Computed values

Within ωB97X-D3(BJ), gaseous Hf(GeH3)(NMe2)3 (name: tris(dimethylamido)(germyl)hafnium) is found to have a Hirshfeld atomic charge of Hf of 0.60 e, a Hirshfeld charge on the germyl ligand of -0.26 e and a net Hirshfeld charge of each dimethylamido group of -0.11 e.